Calculated properties

SevenNet-0 (machine-learned potential) gives Ca2ScCuO6 (Fm-3m) a maximum phonon frequency at Γ (simulation cell) of 768.8 1/cm.

PET-OMAD-S (machine-learned potential) gives Au4SnSiSb2 (Imma) a maximum phonon frequency at Γ (simulation cell) of 250.9 1/cm.